Calculations on SiPN3 in P21, #4 with HSE06 yield a calculated least direct gap of 5.90 eV.
Calculations on Cs2CdS2 in Ibam, #72 with r²SCAN+rVV10 yield a magnetic moment of 0.00 μB per atom.
Calculations on Hf2CoP in P21/m, #11 with PBEsol yield a shear modulus of 93 GPa and a Young's modulus of 237 GPa.
With an optimally tuned hybrid with spin-orbit coupling, we obtain for CuTeSeCl in P21/c, #14 a calculated band gap of 1.92 eV.